Calculated properties

NdIrSi (P213) / DFT (r2SCAN) / permittivity at 633 nm (ε1) 2.7 / permittivity at 633 nm (ε2) 23
YPtCuGa₂ (P4/nmm, No. 129) / DFT (r2SCAN) / field gradient Vzz (Y) 5.73 ×10²¹ V/m² / field gradient's asymmetry (Y) 0.00 / field gradient Vzz (Cu) 0.36 ×10²¹ V/m² / field gradient's asymmetry (Cu) 0.00 / quadrupole coupling size (Cu) 1.92 MHz / highest NQR line (Cu) 0.962 MHz
Rb₃LiCr₂Br₉ (P3̄m1, No. 164) / r²SCAN+U+rVV10 / electron mass (in the ab plane) 0.51 m_e / electron mass (along c) 0.77 m_e
Ca₃NCl₃ (P2₁/m, No. 11) / r²SCAN shifted to the HSE06 gap / refractive index at 589 nm (nearly perpendicular to the bc plane) 1.91 / refractive index at 589 nm (at 6° from c) 1.92 / refractive index at 589 nm (along b) 1.93
NaCuRhCl₆ (C2/c, No. 15) / r²SCAN+U / nearest neighbours (Cu–Cl) 2.30 Å / nearest neighbours (Rh–Cl) 2.33 Å / nearest neighbours (Na–Cl) 2.76 Å
LiNbO3-type lead nickelate / r²SCAN+U / energy of formation -1.15 eV/atom
PdPtIn (P2₁/m, No. 11) / DFT (r2SCAN) / plasma frequency 6.32 eV / rms Fermi velocity 8.04 ×10⁵ m/s / resistivity times mean free path 10.2 ×10⁻¹⁶ Ω m² / lowest plasma frequency 5.87 eV / highest plasma frequency 6.71 eV / resistivity times mean free path along best axis 8.82 ×10⁻¹⁶ Ω m²
LaMnAlGe₂ (I4̄m2, No. 119) / DFT (r2SCAN) / plasma frequency 1.30 eV / rms Fermi velocity 2.84 ×10⁵ m/s / resistivity times mean free path 91.2 ×10⁻¹⁶ Ω m² / lowest plasma frequency 1.06 eV / highest plasma frequency 1.41 eV / resistivity times mean free path along best axis 73.2 ×10⁻¹⁶ Ω m²
MoNi₁₂Al₃ (P4/mmm, No. 123) / DFT (r2SCAN) / mean Bader charge (Mo) 0.79 e / mean Bader charge (Ni) -0.57 e / mean Bader charge (Al) 2.02 e
Sr₂NiSn₃ (Fmmm, No. 69) / DFT (r2SCAN) / electrons per atom (filled shells, Ni 3d) 9.0 / band centre from the Fermi level (filled shells, Ni 3d) -1.33 eV / electrons per atom (filled shells, Sn 5s) 1.5 / band centre from the Fermi level (filled shells, Sn 5s) -7.43 eV / electrons per atom (filled shells, Sn 5p) 3.3 / band centre from the Fermi level (filled shells, Sn 5p) -2.22 eV
CaAu₂F₈ (Pnnm, No. 58) / DFT (r2SCAN) / mean Bader basin volume (Ca) 11.9 Å³ / mean Bader basin volume (Au) 18.6 Å³ / mean Bader basin volume (F) 15.1 Å³
WMo₂Te₄S₂ (P3m1, No. 156) / r²SCAN+rVV10 / interband onset 1.25 eV / sunlight absorbed by an opaque piece 59 % / daylight through a 10 nm film 35 % / width of hyperbolic range 0.00 eV / mean interband ε2 from 800 to 2500 nm 1.6
NaCuZn2Cl6 (C2/c) / r²SCAN+rVV10 shifted to the HSE06 gap / onset of direct absorption at 1 per μm 4.18 eV / calculated onset above band gap 0.54 eV / onset of direct absorption at 10 per μm 5.00 eV / direct absorption at 589 nm 0.00 per μm / efficiency of an ideal solar cell 0.5 μm thick by direct absorption 0.2 %
Sc₂BiTe (R3m, No. 160) / r²SCAN+rVV10 / plasma frequency 2.24 eV / rms Fermi velocity 3.24 ×10⁵ m/s / resistivity times mean free path 33.8 ×10⁻¹⁶ Ω m² / lowest plasma frequency 1.57 eV / highest plasma frequency 2.51 eV / resistivity times mean free path along best axis 27.2 ×10⁻¹⁶ Ω m²
CaLaPuN3 (P21/m) / r²SCAN shifted to the HSE06 gap / refractive index at 589 nm (along c) 2.70 / refractive index at 589 nm (along b) 3.96 / refractive index at 589 nm (along a) 3.99
Rb₂BaMgF₆ (P2₁/c, No. 14) / DFT (r2SCAN) / electron mass (at 13° from a) 0.51 m_e / electron mass (across that direction) 0.49 m_e
Rh₂GeAs (P2₁/m, No. 11) / DFT (r2SCAN) / mean Bader charge (Rh) -0.27 e / mean Bader charge (Ge) 0.41 e / mean Bader charge (As) 0.12 e
Ca₃S₂Cl₂ (C2/m, No. 12) / r²SCAN+rVV10 / quadrupole coupling size (Cl) 3.90 MHz / highest NQR line (Cl) 1.95 MHz
MgTi₂In₃ (P4/mmm, No. 123) / DFT (r2SCAN) / field gradient Vzz (Mg) 0.08 ×10²¹ V/m² / field gradient's asymmetry (Mg) 0.00 / quadrupole coupling size (Mg) 0.370 MHz / highest NQR line (Mg) 0.111 MHz / field gradient Vzz (Ti) 3.43 ×10²¹ V/m² / field gradient's asymmetry (Ti) 0.00
Ca2SeS (R-3m) / r²SCAN shifted to the HSE06 gap / onset of direct absorption at 1 per μm 3.97 eV / calculated onset above band gap 0.89 eV / onset of direct absorption at 10 per μm 4.16 eV / direct absorption at 589 nm 0.00 per μm / efficiency of an ideal solar cell 0.5 μm thick by direct absorption 0.0 %
TaCrSi₄ (C2/m, No. 12) / DFT (r2SCAN) / mean interband ε2 from 800 to 2500 nm 15
LiMgInO₃ (Imm2, No. 44) / DFT (r2SCAN) / nearest neighbours (Mg–O) 2.11 Å / nearest neighbours (Li–O) 2.13 Å / nearest neighbours (In–O) 2.14 Å
CaMg2I6 (C2/m) / r²SCAN+rVV10 / field gradient Vzz (Ca) -0.57 ×10²¹ V/m² / field gradient's asymmetry (Ca) 0.42 / quadrupole coupling size (Ca) 0.559 MHz / highest NQR line (Ca) 0.118 MHz / field gradient Vzz (Mg) 0.097 ×10²¹ V/m² / field gradient's asymmetry (Mg) 0.69
Ti₉InAl₂ (P4/mmm, No. 123) / DFT (r2SCAN) / volume 17.1 Å³/atom
Hf₄Rh₇Si₆ (Im3̄m, No. 229) / DFT (r2SCAN) / states at the Fermi level 0.31 per eV per atom
Sr₂GeTe₂S₂ (P2₁/m, No. 11) / r²SCAN+rVV10 / electron density of states mass 0.55 m_e / effective density of conduction states at 300 K 1e+19 per cm³ / distance to the next conduction band 0.34 eV / hole mass 0.54 m_e / hole density of states mass 0.60 m_e / effective density of valence states at 300 K 1.2e+19 per cm³
ScZrRh₆ (P6₃/mmc, No. 194) / DFT (r2SCAN) / states at the Fermi level 0.97 per eV per atom
LaPt₅Ga₂ (Immm, No. 71) / DFT (r2SCAN) / reflectance (450 nm) 57 % / reflectance (550 nm) 58 % / reflectance (633 nm) 56 % / reflectance (650 nm) 56 %
Sc5PdZn4 (P4/mmm) / DFT (r2SCAN) / electrons per atom (filled shells, Sc 3d) 2.1 / band centre from the Fermi level (filled shells, Sc 3d) -1.71 eV / electrons per atom (filled shells, Pd 4d) 9.3 / band centre from the Fermi level (filled shells, Pd 4d) -3.68 eV / electrons per atom (filled shells, Zn 3d) 9.9 / band centre from the Fermi level (filled shells, Zn 3d) -7.25 eV
Hf₃Co₈Ni (R3m, No. 160) / DFT (r2SCAN) / plasma frequency 2.47 eV / rms Fermi velocity 2.07 ×10⁵ m/s / resistivity times mean free path 22.3 ×10⁻¹⁶ Ω m² / lowest plasma frequency 2.42 eV / highest plasma frequency 2.49 eV / resistivity times mean free path along best axis 21.3 ×10⁻¹⁶ Ω m²
C₂₄H₃₂CdN₄O₁₄S₂ (P1̄, No. 2) / r²SCAN+rVV10 / bulk over shear modulus 2.80 / longitudinal sound speed 3.99 km/s / transverse sound speed 1.96 km/s / mean sound speed 2.20 km/s / Debye temperature 309 K / minimum lattice thermal conductivity 0.98 W/(m K)
Pd₃Au₂Bi₂ (C2/m, No. 12) / DFT (r2SCAN) / unscreened plasma energy of free electrons 5.15 eV / least unscreened plasma energy over polarisations 4.00 eV / plasmonic quality −ε1/ε2 at 633 nm 0.20 / sunlight absorbed by an opaque piece 38 % / daylight through a 10 nm film 21 % / width of hyperbolic range 0.00 eV